{"formula": "orthorhombic Cr1 Cu2 Ti6 V6", "sg": "Fmmm, No. 69", "xc": "HSE06", "computed band-gap energy [eV]": 0.00}
{"formula": "tetragonal Ca2 In1 Mg1 O1", "sg": "P4/mmm, No. 123", "xc": "mBEEF", "computed band-gap energy [eV]": 0.00}
{"formula": "(010)-oriented monoclinic Cd5 S2 Se2 Te1 surface", "sg": "Cm, No. 8", "case": "4.3 Å film", "xc": "HISS", "computed band-gap energy [eV]": 3.23}
{"formula": "MgIr8", "case": "(110) film, about 12 Å thick ({100} on the underlying cubic axes), with Co for the outermost Ir", "xc": "PBEsol", "computed band-gap energy [eV]": 0.00}
{"formula": "(100)-oriented tetragonal As4 Si1 Sn1 Zn2 surface", "sg": "I-42m, No. 121", "case": "14.2 Å film", "xc": "r2SCAN+D3(BJ)", "computed band-gap energy [eV]": 0.42}
{"formula": "trigonal C4 Mo2 Si1 Zr1", "sg": "P3m1, No. 156", "xc": "r2SCAN", "computed band-gap energy [eV]": 0.00}
{"formula": "rhombohedral Hg1 Mg2 Se5 Zn2", "sg": "R3m, No. 160", "xc": "HSE06", "computed band-gap energy [eV]": 1.47}
{"formula": "(110)-oriented tetragonal Al1 V3 surface", "sg": "P4/mmm, No. 123", "case": "4.3 Å film", "xc": "HSE06", "computed band-gap energy [eV]": 0.00, "experiment": "bulk Al1 V3 (A15, Pm-3n): band gap = 0 eV (a metal, no gap)"}